When In3AlP3As (space group Cm) is calculated with HISS, the calculated E_g^dir is 2.039 eV. When 3R-molybdenum ditelluride (biaxially strained by -1.5% in the (0001) plane) is calculated with PBEsol on HSE06 bands with spin–orbit coupling (remark: doubtful), the μ_n (directional avg., T = 300 K) is 142.5 cm² V⁻¹ s⁻¹, the mean electron mobility in the plane of strain at 300 K is 132.4 cm² V⁻¹ s⁻¹, the electron mobility perpendicular to the strained plane at 300 K is 162.7 cm² V⁻¹ s⁻¹ and the p-type carrier mobility at 300 K, perpendicular to the plane of applied strain is 0.919 cm² V⁻¹ s⁻¹.